crystal; symmetry; system; measured; functional; remark; result
GaAlSbAs; P1; -; -; TASK; -; median energy of the optical transitions 4.784 eV
TaMoFe4; -; (10-10)-oriented slab, about 8 Å thick, with Ru for the outermost Fe; -; DFT-PBEsol; -; net moment 0.57 μB/atom
K2IrF6; P-3m1; neutral He interstitial, 27-atom cell; -; DFT-r2SCAN; -; largest shift of a host atom 0.225 Å
Sn2NiF6; -; gallium substitutional on nickel in a sheet, 1 in 4; -; LDA+U; -; work function 4.48 eV
SiO2; P1; -; SiO2 (phase not stated): band gap = 9.0 eV (indirect); GW (G0W0@r2SCAN); -; "calculated widest gap near the Fermi level 9.089 eV; calculated gap between filled and empty levels 9.089 eV"
Ta2WMoSe8; P1; S substituting for Se (site 7 of 8), 1 in 16; -; r2SCAN+rVV10; doubtful: the cells may differ in a second way, such as a distortion that only some of them made, so their differences needn't come from the stated change; density of states within about 0.4 eV of the Fermi level 0.386 states/eV per atom
YPt3P; Pm; selenium substitutional on phosphorus, 1 in 6; -; DFT-r2SCAN; -; "lattice constant a 3.988 Å; lattice constant b 3.990 Å; lattice constant c 5.524 Å; mean distance from the doped site to its 5 nearest neighbours 2.498 Å; change in volume per atom 1.319 %"
ScCo2In; P4/mmm; neutral In vacancy, 32-atom cell; -; DFT-r2SCAN; -; "mean outward shift of the defect site's first shell of neighbours -0.040 Å; largest shift of a host atom 0.138 Å"
Sr2Zr3O8 (110); C2/m; 11.2 Å film; -; DFT-HSE06; -; ionization energy 6.55 eV
Hf2Zr2TiN5; I4mm; (110) surface, 9.0 Å film; -; DFT-HSE06; -; calculated band gap 0.00 eV
Al2BP2As; P3m1; -; -; DFT-PBEsol; -; "transverse speed of sound in a polycrystal 4.221 km/s; elastic Debye temperature 530.8 K"
Ti2WCu; P4/mmm; -; -; PET-OMAD-S (machine-learned potential); without LO-TO splitting; top optical phonon 286 cm-1
Nb2VCN2; P3m1; neutral vacant vanadium site (next to 6 N), 48-atom cell; -; DFT-PBEsol; -; "density of states within about 0.4 eV of the Fermi level 0.455 states/eV per atom; spin polarisation near the Fermi level 7.03 %; net spin moment of the cell 1.308 μB; largest spin moment on one atom 0.367 μB"
TaCu2Al; P4mm; neutral vacant aluminum site, 32-atom cell; -; DFT-r2SCAN; -; density of states within about 0.4 eV of the Fermi level 0.446 states/eV per atom
Sr2PrSbO6; P21/c; neutral Pr vacancy, 40-atom cell; -; BEEF-vdW; doubtful; calculated widest gap near the Fermi level 0.809 eV
NiAgCu2In2; P3m1; -; -; PET-OMat-S (machine-learned potential); without LO-TO splitting; top optical phonon 182 cm-1
AgPb2ClBr4; C2/m; -; -; DFT-r2SCAN; -; lowest optical phonon at the zone centre (negative if imaginary) 24.27 cm⁻¹
Li2MgSi; F-43m; neutral vacant lithium site (next to 4 Li and 4 Mg), 64-atom cell; -; DFT-PBEsol; doubtful: the moment doesn't fit the electron count, so bands are partly filled on this k-mesh; "net spin moment of the cell 1.245 μB; largest spin moment on one atom 0.052 μB"
TiRh2Si; I4/mmm; neutral titanium on the silicon site, 32-atom cell; -; DFT-PBEsol; -; density of states within about 0.4 eV of the Fermi level 0.472 states/eV per atom
Ti3TaAl2C2; P3m1; -; -; DFT-r2SCAN; -; "lattice constant a 3.053 Å; lattice constant c 13.80 Å"
Au2Sb (11-20); P6_3/mmc; 10.4 Å film; -; r2SCAN+SOC; doubtful: it includes the strain energy of another functional's geometry; surface energy 0.79 J/m2
Sr4CaTe5; I4/mmm; neutral interstitial tellurium, 30-atom cell; -; DD-RSH-CAM; -; "calculated widest gap near the Fermi level 2.338 eV; calculated gap between filled and empty levels 2.338 eV"
Ga4BP5 (11-20); R3m; 5.6 Å film; -; rMS-RPBEl; -; electron affinity 4.61 eV
AgIn4 (100); I4/m; 6.9 Å film; -; HISS; -; calculated band gap 0.00 eV